{"compound": "(101)-oriented alpha-cristobalite SiO2 with 4.9 Q3 Si-OH surface sites per nm²", "system": "band of the bend of OH bonded to Si (3 modes per cell) at the reacting site before the step O-HfCl3* + N2H4 → O-HfCl2(NHNH2)* + HCl (earlier: HfCl4 binds at O-H and loses Cl as HCl), in-plane cell area of 1.6 nm²", "method": "r²SCAN+rVV10", "remark": "not checked against measurements", "per-cell infrared absorption intensity for light polarized normal to the surface [km/mol]": 120}